- β-trisilicon tetranitride, Mn atom occupying a Si lattice site (Mn$_{Si}$), charge 0, spin 3/2, about Cs symmetry, nucleus: N with 2 Si at 1.75 Å and 1 Mn at 1.80 Å, 1.8 Å from the atom with the most spin: DD-PBE0 on HSE06 geometries isotropic ¹⁴N hyperfine coupling a -5.95 MHz, axial ¹⁴N hyperfine coupling b (A∥ = a + 2b) -1.09 MHz, quadrupole coupling eQVzz/h of ¹⁴N -1.77 MHz, net spin on the atom (in its Voronoi cell) -0.026 electrons
- wurtzite gallium mononitride, W interstitial (W$_{i}$), charge +3, spin 1/2, about Cs symmetry, nucleus: N with 3 Ga at 1.96 to 1.98 Å and 1 W at 1.98 Å, 1.98 Å from the atom with the most spin, mean of 2 alike: PBEsol on HSE06 geometries isotropic ¹⁴N hyperfine coupling a -2.07 MHz, axial ¹⁴N hyperfine coupling b (A∥ = a + 2b) 2.99 MHz, quadrupole coupling eQVzz/h of ¹⁴N 0.92 MHz, net spin on the atom (in its Voronoi cell) 0.062 electrons